First-principles data

Compound, Space group, Method, Remark, Result
BaTl₂, "P6₃/mmc, No. 194", HSE06+SOC, -, Seebeck coefficient S of the undoped material at 300 K -12 μV/K; Seebeck coefficient S of the undoped material at 600 K -28 μV/K; Seebeck coefficient S of the undoped material at 900 K -37 μV/K
As₂Te₅, "C2/m, No. 12", HSE06+SOC, -, "S (undoped, highest-σ direction, 300 K) 31 μV/K; S (undoped, highest-σ direction, 600 K) -7 μV/K; S (undoped, highest-σ direction, 900 K) -40 μV/K; Seebeck coefficient S of the undoped material at 300 K along the axis of second-highest conductivity 16 μV/K; Seebeck coefficient S of the undoped material at 600 K along the axis of second-highest conductivity 21 μV/K; Seebeck coefficient S of the undoped material at 900 K along the axis of second-highest conductivity 0 μV/K"
B₆Th, "Pm3̄m, No. 221", r2SCAN+SOC, "The undoped crystal's own electrons and holes change the coefficient by 10 μV/K or more up to 10²¹ per cm³ at 300 K, up to 10²¹ at 600 K and up to 10²¹ at 900 K, and the second set's often at heavier doping and lower temperature too. Those values, of which some even have their sign reversed, hang on the overlap, and on giving electrons and holes the same relaxation time. r2SCAN can close a real gap", Seebeck coefficient S of the undoped material at 300 K -1 μV/K; Seebeck coefficient S of the undoped material at 600 K -2 μV/K; Seebeck coefficient S of the undoped material at 900 K -3 μV/K
CoTaTe₂, "P3m1, No. 156", r2SCAN+SOC, "The undoped crystal's own electrons and holes change the coefficient by 10 μV/K or more up to 10¹⁹ per cm³ at 600 K and up to 10²⁰ at 900 K, and the second set's often at heavier doping and lower temperature too. Those values hang on the gap, and on giving electrons and holes the same relaxation time. r2SCAN usually makes a gap too narrow. HSE06 gives these bands a gap of 0.70 eV", "Seebeck coefficient S_a of the undoped material at 300 K -277 μV/K; Seebeck coefficient S_a of the undoped material at 600 K -50 μV/K; Seebeck coefficient S_a of the undoped material at 900 K -2 μV/K; S_c (undoped, 300 K) 209 μV/K; S_c (undoped, 600 K) 133 μV/K; S_c (undoped, 900 K) 98 μV/K"
CdHgSSe, "R3m, No. 160", HSE06+SOC, -, "Seebeck coefficient S_a of the undoped material at 300 K -553 μV/K; Seebeck coefficient S_a of the undoped material at 600 K -325 μV/K; Seebeck coefficient S_a of the undoped material at 900 K -223 μV/K; S_c (undoped, 300 K) -978 μV/K; S_c (undoped, 600 K) -515 μV/K; S_c (undoped, 900 K) -359 μV/K"
Ag₂CdSeSiTe₃, "Cm, No. 8", r2SCAN+SOC, "The undoped crystal's own electrons and holes change the coefficient by 10 μV/K or more up to 10¹⁸ per cm³ at 600 K and up to 10¹⁹ at 900 K, and the second set's often at heavier doping and lower temperature too. Those values hang on the gap, and on giving electrons and holes the same relaxation time. r2SCAN usually makes a gap too narrow. HSE06 gives these bands a gap of 1.01 eV", Seebeck coefficient S of the undoped material at 300 K -584 μV/K; Seebeck coefficient S of the undoped material at 600 K -323 μV/K; Seebeck coefficient S of the undoped material at 900 K -228 μV/K
B₂Nb₃, "P4/mbm, No. 127", r2SCAN+SOC, "The undoped crystal's own electrons and holes change the coefficient by 10 μV/K or more up to 10²¹ per cm³ at 300 K, up to 10²¹ at 600 K and up to 10²¹ at 900 K, and the second set's often at heavier doping and lower temperature too. Those values hang on the overlap, and on giving electrons and holes the same relaxation time. r2SCAN can close a real gap", "Seebeck coefficient S_a of the undoped material at 300 K 2 μV/K; Seebeck coefficient S_a of the undoped material at 600 K 5 μV/K; Seebeck coefficient S_a of the undoped material at 900 K 8 μV/K; S_c (undoped, 300 K) 9 μV/K; S_c (undoped, 600 K) 13 μV/K; S_c (undoped, 900 K) 14 μV/K"
GeOSr₃, "Imma, No. 74", r2SCAN+SOC, "The undoped crystal's own electrons and holes change the coefficient by 10 μV/K or more up to 10¹⁸ per cm³ at 600 K and up to 10¹⁹ at 900 K, and the second set's often at heavier doping and lower temperature too. Those values hang on the gap, and on giving electrons and holes the same relaxation time. r2SCAN usually makes a gap too narrow. HSE06 gives these bands a gap of 0.56 eV", Seebeck coefficient S_a of the undoped material at 300 K -24 μV/K; Seebeck coefficient S_a of the undoped material at 600 K -44 μV/K; Seebeck coefficient S_a of the undoped material at 900 K -36 μV/K; Seebeck coefficient S_b of the undoped material at 300 K -146 μV/K; Seebeck coefficient S_b of the undoped material at 600 K 20 μV/K; Seebeck coefficient S_b of the undoped material at 900 K 41 μV/K
BiO₄Y, "C2/c, No. 15", r2SCAN+SOC, "The undoped crystal's own electrons and holes change the coefficient by 10 μV/K or more up to 10¹⁸ per cm³ at 900 K, and the second set's often at heavier doping and lower temperature too. Those values hang on the gap, and on giving electrons and holes the same relaxation time. r2SCAN usually makes a gap too narrow. HSE06 gives these bands a gap of 2.27 eV", Seebeck coefficient S of the undoped material at 900 K -608 μV/K
Sb₃ScTe₆, "R3̄m, No. 166", HSE06+SOC, -, Seebeck coefficient S of the undoped material at 600 K -115 μV/K; Seebeck coefficient S of the undoped material at 900 K -113 μV/K
HfTe₅, "Cmcm, No. 63", HSE06+SOC, -, Seebeck coefficient S of the undoped material at 300 K -79 μV/K; Seebeck coefficient S of the undoped material at 600 K -86 μV/K; Seebeck coefficient S of the undoped material at 900 K -65 μV/K
MoSe₂Te₆W₃, "P3m1, No. 156", r2SCAN+SOC, "The undoped crystal's own electrons and holes change the coefficient by 10 μV/K or more up to 10¹⁹ per cm³ at 300 K, up to 10¹⁹ at 600 K and up to 10²⁰ at 900 K, and the second set's often at heavier doping and lower temperature too. Those values, of which some even have their sign reversed, hang on the gap, and on giving electrons and holes the same relaxation time. r2SCAN usually makes a gap too narrow. HSE06 gives these bands a gap of 0.30 eV", Seebeck coefficient S of the undoped material at 300 K -40 μV/K; Seebeck coefficient S of the undoped material at 600 K -44 μV/K; Seebeck coefficient S of the undoped material at 900 K -50 μV/K